First-principles data

ZrTa2N4 (Cmcm) by DFT-HSE06 -> formation enthalpy -1.3 eV/atom
NbPd8 (100) (I4/mmm), 8.2 Å film by DFT-r2SCAN -> near-Fermi-level density of states (DOS, window half-width ≈ 0.2 eV) 0.988 states/eV per atom
Co2Pt2Ni3 (I4/mmm) by EAM (force field) (remark: without LO-TO splitting) -> top zone-centre optical mode 296 cm^-1
Ba5Ca, (10-10)-oriented film, about 13 Å thick ({11-20} on the underlying hexagonal axes), with La for the outermost Ba by DFT-PBEsol -> near-Fermi-level density of states (DOS, window half-width ≈ 0.2 eV) 1.922 states/eV per atom
SrSbO2Cl (010) (P21/m), 12.5 Å film by DFT-r2SCAN -> surface energy 0.5 J m⁻²
VPt (110) (P4/mmm), 5.7 Å film by WC -> near-Fermi-level density of states (DOS, window half-width ≈ 0.2 eV) 1.123 states/eV per atom
SiTe (P-3m1), 2D sheet, 2 layers by r2SCAN+rVV10 -> cleaving energy 0.3 J m⁻²
TiTa2Nb3C3 (R3), point defect Zr(Ti), 1 in 4 by OFR2 -> near-Fermi-level density of states (DOS, window half-width ≈ 0.4 eV) 0.546 states/eV per atom
V5Se4 (101) (I4/m), 6.2 Å film by DFT-r2SCAN -> mean nearest-neighbour distance 2.417 Å, separation of the film's two opposite outermost atomic planes 5.023 Å, smallest interatomic separation 2.349 Å
Ag6SnSb (P4/mmm), neutral point defect V(Sb), 32-atom cell, from the pure elements by DFT-HSE06 (remark: doubtful: it includes the strain energy of another functional's geometry) -> formation energy E_f 0.9 eV
Fe7Ni3 (C2/m), (100) surface, 18.8 Å film by DFT-HSE06 -> calculated electronic band gap 0.0 eV
Mg2CdZnTe4 (Amm2) by r2SCAN+D4 -> calculated widest band gap in the vicinity of the Fermi level 1.936 eV, calculated HOMO-LUMO energy gap ΔEHL 1.936 eV
Li2PtBr6 (P-31m), sheet, 2 layers by DFT (LDA) -> valence band maximum below the vacuum level 7.1 eV
Sr2Ta5O9 (P4/mmm), neutral point defect V(Ta) (6-fold site), 32-atom cell by DFT (LDA) -> near-Fermi-level density of states (DOS, window half-width ≈ 0.4 eV) 0.155 states/eV per atom
Ga3Al3Sb2PAs3 (010) (Cm), 6.1 Å film by HLE16 -> valence band maximum below the vacuum level 6.4 eV
Cs2K2Ta3BiO12 (Fmmm) by DFT-r2SCAN -> formation enthalpy -2.4 eV/atom